Calculations on an α-In2Se3-type monolayer of GaInSeTe2 (Te-Ga-Se-In-Te from the bottom) (the polar form is the one with its fourfold metal below, in the reversed form with its fourfold metal above, on the polar form's lattice) with LDA (remark: not checked against measurements) yield a valence band maximum relative to the vacuum above of -4.979 eV and a conduction band minimum relative to the vacuum above of -4.310 eV. Calculations on a bilayer of MoSiGeN4 (N-Ge-N-Mo-N-Si-N from the bottom) on MoSi2N4 in AbBcBbA CbBaBbC stacking (bottom-up stacking notation, uppercase anions, strained into a commensurate 1×1 cell) with optB86b-vdW (remark: not checked against measurements) yield a valence band maximum relative to the vacuum above of -4.911 eV and a conduction band minimum relative to the vacuum above of -3.899 eV. Calculations on AlGaS2Se in a single α-In2Se3-type layer with bottom-up stacking S, Al, Se, Ga, S (polar initial geometry, 4-coordinated metal lower and 6-coordinated metal upper, then relaxed) with r2SCAN (remark: not checked against measurements; another form is lower than the polar one) yield a valence band maximum relative to the vacuum above of -6.487 eV and a conduction band minimum relative to the vacuum above of -5.138 eV. Calculations on α-In2Se3-structured bilayer In2Te3 with cation coordination 4-6-6-4 and site sequence AbBcA BaCcB from bottom to top (anion positions in capital letters, lowest atomic plane first) with LDA (remark: not checked against measurements; a layer's own planes slip at some shifts, so it may keep its form only by symmetry) yield a valence band maximum relative to the vacuum above of -4.559 eV and a conduction band minimum relative to the vacuum above of -4.189 eV. With r²SCAN+rVV10, we obtain for a bilayer of boron phosphide on MoSSe (S-Mo-Se from the bottom) in AbA Cb stacking (bottom-up stacking notation, uppercase anions, strained into a commensurate 1×1 cell) (remark: not checked against measurements) a valence band maximum relative to the vacuum above (at K) of -5.199 eV, a share of the valence band maximum on layer 1 from the bottom of 70 %, a share of the valence band maximum on layer 2 from the bottom of 30 %, a conduction band minimum relative to the vacuum above (at K) of -4.277 eV, a share of the conduction band minimum on layer 1 from the bottom of 4 % and a share of the conduction band minimum on layer 2 from the bottom of 96 %. With HSE06 on r²SCAN+rVV10 geometries, we obtain for a bilayer of BiTeI (Te-Bi-I from the bottom) in AbC BcA stacking (anion positions in capital letters, lowest atomic plane first) (remark: not checked against measurements) a valence band maximum relative to the vacuum above (at 0.24 of the way from Γ to K) of -6.376 eV, a share of the valence band maximum on layer 1 from the bottom of 6 %, a share of the valence band maximum on layer 2 from the bottom of 94 %, a conduction band minimum relative to the vacuum above (at Γ) of -4.704 eV, a share of the conduction band minimum on layer 1 from the bottom of 91 % and a share of the conduction band minimum on layer 2 from the bottom of 9 %. Calculations on a bilayer of PtSSe (S-Pt-Se from the bottom) in AbC AbC stacking (anion positions in capital letters, lowest atomic plane first) with LDA (remark: not checked against measurements) yield a valence band maximum relative to the vacuum above of -4.757 eV and a conduction band minimum relative to the vacuum above of -4.516 eV. With rev-vdW-DF2, we obtain for a WSe2 multilayer of 6 layers in the AbA BcB CaC BcB CaC BcB stacking order (anion positions in capital letters, lowest atomic plane first) (remark: not checked against measurements) a valence band maximum relative to the vacuum above of -5.050 eV and a conduction band minimum relative to the vacuum above of -4.015 eV. Calculations on a bilayer of α-In2Se3-type Al2Te3 (fourfold side up) on α-In2Se3-type Al2Te3 (fourfold side down) in AbBcA BcAaB stacking (anion positions in capital letters, lowest atomic plane first) with optB86b-vdW (remark: not checked against measurements) yield a valence band maximum relative to the vacuum above of -4.365 eV and a conduction band minimum relative to the vacuum above of -3.590 eV. With LDA, we obtain for NbOI2-type NbOClI monolayer, Cl/I bridge-ordered, metals dimerized across Cl (energy-minimized from a polar starting model) (remark: not checked against measurements; it has no polar well) a valence band maximum relative to the vacuum above of -5.925 eV and a conduction band minimum relative to the vacuum above of -5.281 eV. Calculations on a 6-layer stack of WS2 in AbA BcB AbA CaC BcB CaC stacking (sites lettered from the bottom, anions in capitals) with HSE06 on r²SCAN+rVV10 geometries (remark: not checked against measurements) yield a valence band maximum relative to the vacuum above (at Γ) of -5.462 eV, a share of the valence band maximum on layer 1 from the bottom of 8 %, a share of the valence band maximum on layer 2 from the bottom of 35 %, a share of the valence band maximum on layer 3 from the bottom of 35 %, a share of the valence band maximum on layer 4 from the bottom of 17 % and a share of the valence band maximum on layer 5 from the bottom of 4 %. Calculations on a one-monolayer-thick NbOI2 nanosheet adopting the NbOI2 structure type (+2% strain along the halogen-bridge axis with the chain axis fixed, relaxed starting from the polar phase) with r²SCAN+rVV10 (remark: not checked against measurements) yield a valence band maximum relative to the vacuum above (at X) of -5.509 eV and a conduction band minimum relative to the vacuum above (at Γ) of -4.453 eV. With rev-vdW-DF2, we obtain for a bilayer of GaSe-type GaInSe2 (Se-Ga-In-Se from the bottom) on GaSe-type GaInSe2 (Se-In-Ga-Se from the bottom) in AbbA BccB stacking (anion positions in capital letters, lowest atomic plane first) (remark: not checked against measurements) a valence band maximum relative to the vacuum above of -5.885 eV and a conduction band minimum relative to the vacuum above of -4.932 eV. Calculations on α-In2Se3-structured bilayer In2S3 with cation coordination 4-6-6-4 and site sequence AbBcA BaCcB from bottom to top (compressive normal stress of 8 GPa across the layers, letters run bottom to top, capital letters denote anions) with optB86b-vdW (remark: not checked against measurements; a layer's own planes slip at some shifts, so it may keep its form only by symmetry) yield a valence band maximum relative to the vacuum above of -4.991 eV and a conduction band minimum relative to the vacuum above of -4.556 eV. With rev-vdW-DF2 with spin-orbit coupling, we obtain for 5-ML MoSe2 with AbA/BcB/AbA/CaC/AbA interlayer registry (anion positions in capital letters, lowest atomic plane first) (remark: not checked against measurements) a valence band maximum relative to the vacuum above (at Γ) of -5.192 eV, a share of the valence band maximum on layer 1 from the bottom of 11 %, a share of the valence band maximum on layer 2 from the bottom of 45 %, a share of the valence band maximum on layer 3 from the bottom of 33 %, a share of the valence band maximum on layer 4 from the bottom of 9 % and a share of the valence band maximum on layer 5 from the bottom of 1 %. Calculations on a bilayer of GaSe-type Ga2SSe (S-Ga-Ga-Se from the bottom) in AbbA CaaC stacking (anion positions in capital letters, lowest atomic plane first) with HSE06 on r²SCAN+rVV10 geometries (remark: not checked against measurements) yield a valence band maximum relative to the vacuum above (at 0.17 of the way from Γ to K) of -6.015 eV, a share of the valence band maximum on layer 1 from the bottom of 65 %, a share of the valence band maximum on layer 2 from the bottom of 35 %, a conduction band minimum relative to the vacuum above (at M) of -3.403 eV, a share of the conduction band minimum on layer 1 from the bottom of 9 % and a share of the conduction band minimum on layer 2 from the bottom of 91 %. With PBEsol with spin-orbit coupling, we obtain for AlInSSe2 in a single α-In2Se3-type layer with bottom-up stacking Se, Al, S, In, Se (polar initial geometry, 4-coordinated metal lower and 6-coordinated metal upper, then relaxed) (remark: not checked against measurements) a valence band maximum relative to the vacuum above (at Γ) of -5.967 eV and a conduction band minimum relative to the vacuum above (at Γ) of -4.985 eV. Calculations on a bilayer of WSiGeN4 (N-Si-N-W-N-Ge-N from the bottom) in AbBcBbA BcCaCcB stacking (anion positions in capital letters, lowest atomic plane first) with rev-vdW-DF2 with spin-orbit coupling (remark: not checked against measurements) yield a valence band maximum relative to the vacuum above (at 0.03 of the way from Γ to K) of -5.726 eV, a share of the valence band maximum on layer 1 from the bottom of 3 %, a share of the valence band maximum on layer 2 from the bottom of 97 %, a conduction band minimum relative to the vacuum above (at K) of -4.490 eV, a share of the conduction band minimum on layer 1 from the bottom of 100 % and a share of the conduction band minimum on layer 2 from the bottom of 0.00 %. With LDA, we obtain for a PtSe2-supported PtSSe layer (S-Pt-Se upward) in AbC AcB registry (bottom-up stacking notation, uppercase anions, strained into a commensurate 1×1 cell) (remark: not checked against measurements) a valence band maximum relative to the vacuum above of -4.844 eV and a conduction band minimum relative to the vacuum above of -4.439 eV. Calculations on MoS2 (6 layers) in stacking configuration AbA→BcB→CaC→AbA→CaC→AbA (anion positions in capital letters, lowest atomic plane first) with rev-vdW-DF2 (remark: not checked against measurements) yield a valence band maximum relative to the vacuum above of -5.555 eV and a conduction band minimum relative to the vacuum above of -4.668 eV. Calculations on a 6-layer stack of BN in Ab Bc Ab Ca Ab Bc stacking (anion positions in capital letters, lowest atomic plane first) with optB86b-vdW (remark: not checked against measurements) yield a valence band maximum relative to the vacuum above of -5.772 eV and a conduction band minimum relative to the vacuum above of -1.600 eV.